First-principles data

With PBEsol, we obtain for the band of the symmetric N-H stretch of NH2 bonded to Si (one mode per cell) at the reacting site after the step N-H* + SiMe3(NMe2) → N-SiMe3* + HNMe2 on Si(100)-2×1 saturated with one NH2 and one H per dimer (NH2 groups aligned on one side of the row) (A_cell = 1.2 nm²) (remark: the product may have lower forms) a harmonic frequency of 3381 cm⁻¹.
With r2SCAN+rVV10, we obtain for the band of the bend of OH bonded to Si (mixed with the motion of the slab's own bonds; Si-O stretch of OH bonded to Si; 2 modes per cell) at the reacting site before the step O-H* + Hf(NEtMe)4 → O-Hf(NEtMe)3* + HNEtMe on hydroxylated (101) face of α-cristobalite SiO2 with 4.9 OH nm⁻² present as single silanols (A_cell = 1.6 nm²) (remark: such values missed their lab check in r2SCAN+rVV10) an intensity-weighted harmonic frequency ΣI_iω_i/ΣI_i of 982 cm⁻¹ and a harmonic frequency ω of the deuterated analog (D for H) of 770 cm⁻¹.